{"formula": "amorphous InGaZnO4 quenched at 270 K/ps", "case": "O atom (bonded to 3 In and 1 Ga; 3.22 Å from the defect) at interstitial H (charge -1; as H on metal; nearest metals Zn at 1.7 Å, In at 1.8 Å, Zn at 2.9 Å, Ga at 3.2 Å and In at 3.4 Å)", "xc": "r2SCAN meta-GGA", "remark": "such values missed their lab check; a learned potential made the glass; usually not the lowest form at this charge; includes a lasting rearrangement of the glass", "¹⁷O quadrupole coupling C_Q (eQV_zz/h) [MHz]": 3.01, "asymmetry η_Q of the quadrupole coupling tensor": 0.76}
{"formula": "amorphous In-Ga-Zn-O (In:Ga:Zn = 2:1:1)", "case": "O atom (bonded to 1 In, 1 Ga and 2 Zn at 1.89 to 2.47 Å), melt-quench model no. 6, without defects", "xc": "HSE06 on r2SCAN geometries", "remark": "such values missed their lab check; a learned potential made the glass", "¹⁷O quadrupole coupling C_Q (eQV_zz/h) [MHz]": 4.75}
{"formula": "amorphous In-Ga-Zn-O (In:Ga:Zn = 1:1:2)", "case": "O atom (bonded to 2 In and 1 Ga; 3.22 Å from the defect) at an O vacancy holding one H (charge -1; as H on metal; the missing O was bonded to 1 In, 1 Ga and 2 Zn; nearest metals Zn at 1.9 Å, Zn at 1.9 Å, In at 2.5 Å, Ga at 2.9 Å and In at 3.4 Å)", "xc": "LAK on r2SCAN geometries", "remark": "such values missed their lab check; a learned potential made the glass; it may ionize in a larger cell; metals trap two of the electrons, and in HSE06 such forms are almost never as stable as charge +1; includes a lasting rearrangement of the glass", "¹⁷O quadrupole coupling C_Q (eQV_zz/h) [MHz]": 4.52}
{"formula": "amorphous indium gallium oxide with an atomic In:Ga ratio of 1:1", "case": "O atom (bonded to 1 In and 2 Ga at 1.81 to 2.34 Å), melt-quench model no. 4, without defects", "xc": "LAK on r2SCAN geometries", "remark": "such values missed their lab check; a learned potential made the glass", "¹⁷O quadrupole coupling C_Q (eQV_zz/h) [MHz]": 5.37}
{"formula": "amorphous gallium zinc oxide with an atomic Ga:Zn ratio of 1:5", "case": "O atom (bonded to 1 Ga and 2 Zn; 3.52 Å from the defect) at an O vacancy holding one H (charge +1; as H on metal; the missing O was bonded to 4 Zn; nearest metals Zn at 1.8 Å, Zn at 1.9 Å, Zn at 1.9 Å, Zn at 2.7 Å and Ga at 3.8 Å)", "xc": "LAK on r2SCAN geometries", "remark": "such values missed their lab check; a learned potential made the glass", "¹⁷O quadrupole coupling C_Q (eQV_zz/h) [MHz]": -3.95}
{"formula": "non-crystalline Ga2O3", "case": "O atom (bonded to 3 Ga; 3.98 Å from the defect) at an O vacancy (charge 0; the missing O was bonded to 3 Ga; nearest metals Ga at 1.5 Å, Ga at 1.7 Å, Ga at 2.0 Å, Ga at 2.8 Å and Ga at 3.1 Å)", "xc": "LAK on r2SCAN geometries", "remark": "such values missed their lab check; a learned potential made the glass", "¹⁷O quadrupole coupling C_Q (eQV_zz/h) [MHz]": 4.29}